Within r2SCAN+rVV10, a homoepitaxial Ru adatom at the A step of Ru(0001) (square microfacet, In in every third edge site) (remark: this method missed its lab check on barriers; the adatom is metastable, as it's lower once it enters or rearranges the surface; the slab's magnetism may be an artefact; the added element's arrangement is assumed) is found to have an activation energy for adatom hopping on the upper terrace of 0.623 eV, an E$_d$ for hopping along the lower side of the step edge of 1.312 eV, an activation energy for hopping down over the step edge, starting at the upper edge of 0.816 eV and an Ehrlich–Schwoebel barrier for hopping (step-descent saddle energy minus terrace saddle energy) of 0.478 eV.